InAl2P3 (space group I-4m2, No. 119) (-1% biaxial strain in the (001) plane) was studied in MS-B86bl, where its volume per atom equals 22.2 A^3/atom. Within r2SCAN+rVV10, Ta2CoAl3 (space group R-3m) (-0.5% uniaxial strain along [11-20]) is found to have a calculated VBM–CBM gap of 0.00 eV. Within r2SCAN, Ti3Pt (space group P63/mmc) is found to have a lowest optical-branch frequency at the BZ center (negative for an imaginary mode) of -98.77 cm-1. SrCaSn (space group F-43m) was studied in LDA (remark: without LO-TO splitting), where its highest phonon wavenumber at q = 0 (without LO–TO splitting) equals 150 cm-1. LuAsO4 (space group I41/amd) (at 6 GPa) was studied in r2SCAN, where its total (electronic + ionic) dielectric constant equals 9.1. RbTlO (space group R3m, No. 160) was studied in HSE12s+SOC, where its calculated VBM–CBM gap equals 1.87 eV. Y6Ru4AgAu (space group I4/mmm) was studied in r2SCAN, where its volume per atom equals 20.8 A^3/atom. Within LAK, Si4C3Ge (space group P-43m, No. 215) (at 3 GPa) is found to have an electronic DOS in a window of about ±0.2 eV centered on the Fermi energy of 0.107 states/eV per atom. LiZn2AlSe4 (space group I-42m, No. 121) was studied in vdW-DF2, where its volume per atom equals 25.1 A^3/atom. Within LDA, ordered Sn0.5Ge0.5Se2 (space group Cmmm, No. 65) is found to have a lowest optical-branch frequency at the BZ center (negative for an imaginary mode) of -83.02 cm-1. VNi6In (space group P4/mmm, No. 123) was studied in PET-OMat-S (machine-learned potential), where its B_0 equals 179 GPa. B2PAs (space group I-42d) (+0.8% biaxial strain in the (100) plane) was studied in HLE17, where its calculated min. direct gap equals 2.232 eV. Within PBEsol, K4PdPtH4 (space group Cmmm, No. 65) is found to have a volume per atom of 20.0 A^3/atom. Within PBEsol, Sr3CaLi2 (space group P4/mmm) is found to have a single-crystal elastic constant C33 of 18.93 GPa, a single-crystal elastic constant C44 of 12.98 GPa, a direction-averaged ω_p of 3.408 eV, an ω_p (basal plane) of 3.428 eV, a c-axis unscreened plasma energy of 3.367 eV and a direction-averaged resistivity scaling figure of merit (ρ_0λ) of 18.93 10⁻¹⁶ Ω m². Within r2SCAN, Ag5Al (space group P4/mmm, No. 123) (-1.5% uniaxial strain along [100]) is found to have an electronic DOS in a window of about ±0.2 eV centered on the Fermi energy of 0.271 states/eV per atom, a strain-induced change in total energy of 1.213 meV atom⁻¹ and a uniaxial stress (+ tensile, − compressive) of -1.739 GPa. Within WC, Ga3P2As (space group P3m1, No. 156) (-2.25% biaxial strain in the (0001) plane) is found to have a strain-induced change in total energy of 12.94 meV atom⁻¹ and an average in-plane normal stress (+ tensile, − compressive) of -4.443 GPa.